Computed values

Within r²SCAN, the (061) surface of Hf2Ni3Al5 [Cmc21] (no spin) is found to have a surface energy of 2.09 J/m2.
TaMnSi [P-62m] was studied in r²SCAN, where its bulk modulus equals 168 GPa.
NiCoV4O12 [C2] was studied in r²SCAN+U, where its formation energy equals -2.12 eV/atom.
Within r²SCAN, the BiInS2(10-17) surface [R-3m] is found to have a surface energy of 0.20 J/m2.
A dilute Al solute in NiPdSi2 [P21/m] was studied in r²SCAN, where its heat of solution of Al equals -0.53 eV, its heat of solution of Al at saturation equals 0.34 eV and its change of volume by one atom of Al equals 1.2 Å³.
Sc2SbS [R-3m] was studied in PBEsol, where its mean surface energy of the equilibrium shape equals 0.566 J/m², its share of the equilibrium shape on its main form of face equals 100 %, its flatness of the equilibrium shape equals 1, its elongation of the equilibrium shape equals 1.04, its sphericity of the equilibrium shape equals 0.81 and its formation energy of a 5 nm particle equals -1.350 eV per atom.
Within r²SCAN, Y3Ir [Pnma] is found to have a formation energy of -0.60 eV/atom.
the eta-carbide Nb3Cr3C(331) surface (no spin) was studied in r²SCAN, where its surface energy equals 3.09 J/m2.
Within r²SCAN+rVV10, half-Heusler YNiBi [F-43m] is found to have a bulk modulus of 91 GPa.
ordered Sr0.25Ca0.75Si [Pmm2] was studied in r²SCAN, where its formation energy equals -0.58 eV/atom.
The neutral V_O defect in wolframite-type nickel(II) tungstate (O-rich) was studied in r²SCAN, where its formation energy equals 5.20 eV.
CuHg2AlTe4 [I-4] (temperature: 300, doping: 20) was studied in r²SCAN with spin-orbit coupling, where its peak power factor with electrons at 300 K for 10 fs equals 0.8 μW/(cm K²), its peak power factor with electrons at 300 K for 10 fs along the best axis equals 0.8 μW/(cm K²), its conductivity mass with 10²⁰ holes per cm³ at 300 K equals 0.55 mₑ, its peak power factor with holes at 300 K for 10 fs equals 5.2 μW/(cm K²) and its peak power factor with holes at 300 K for 10 fs along the best axis equals 5.2 μW/(cm K²).